DFT results

r2SCAN+U predicts that hexagonal As3ClMn5O12 in P6_3/m, no. 176 has an average electron effective mass of 0.39 m₀.

r²SCAN gives monoclinic Ge2HfO7Sr in C2, no. 5 an average electron effective mass of 0.46 m₀.

r2SCAN+U gives Mn2FeMoO6 in P1 an average electron effective mass of 2.10 m₀.

r²SCAN gives tetragonal CuNSeSr2 in P4/mmm, no. 123 an average electron effective mass of 0.38 m₀.

r2SCAN+rVV10 predicts that monoclinic CuO8Pd3 in C2/m, no. 12 has an average electron effective mass of 3.10 m₀.

r²SCAN predicts that orthorhombic rhenium tetraphosphide in Pbca, no. 61 has an average electron effective mass of 1.70 m₀.

r²SCAN predicts that tetragonal N2SrZr in I-42d, no. 122 has an average electron effective mass of 0.56 m₀.

r²SCAN gives UP2O8Cl in C2/m an average electron effective mass of 5.10 m₀.

r²SCAN gives tetragonal F4Fr2Zn in I4/mmm, no. 139 an average electron effective mass of 0.38 m₀.

r2SCAN+U predicts that triclinic Tl2Mn(H2P2O7)2·2H2O in P-1, no. 2 has an average electron effective mass of 1.20 m₀.

r2SCAN+rVV10 predicts that monoclinic Al2Cl2SSe in Cm, no. 8 has an average electron effective mass of 0.49 m₀.

r²SCAN gives hexagonal CuDy3GeSe7 in P6_3, no. 173 an average electron effective mass of 0.51 m₀.

r²SCAN predicts that monoclinic S3SiY in P2_1/c, no. 14 has an average electron effective mass of 2.00 m₀.

r²SCAN gives orthorhombic N6WZr3 in Cmc2_1, no. 36 an average electron effective mass of 1.10 m₀.

r²SCAN predicts that orthorhombic Ga2S5Sr2 in Pbca, no. 61 has an average electron effective mass of 0.80 m₀.

r2SCAN+U predicts that tetragonal Gd2NiO4 in I4/mmm, no. 139 has an average electron effective mass of 0.67 m₀.